Simulation summary

hybrid DFT (HSE06) gives N on O's site next to a vacancy of O in alpha-Al2O3 (space group R-3c) (charge +2, spin 1/2, about C1 symmetry, nucleus: O with 4 Al at 1.83 to 2.03 Å, 2.78 Å from the atom with the most spin) an oxygen-17 hyperfine interaction tensor eigenvalue closest to zero of -3.97 MHz, a principal component of A(¹⁷O) with the second-largest magnitude of -4.01 MHz, a ¹⁷O HFC principal value A_ii (greatest in magnitude) of -20.0 MHz and a core-polarization contribution to the ¹⁷O isotropic hyperfine coupling constant of 4.08 MHz. ωB97X-D3(BJ) predicts that gaseous AlCl(SMe)⁺ (singlet, cation of: chloro(methanethiolato)aluminium) has a ZPE correction of 1.129 eV, a min. harmonic vib. freq. of 75 cm-1 and a highest harmonic frequency ω_max of 3219 cm-1.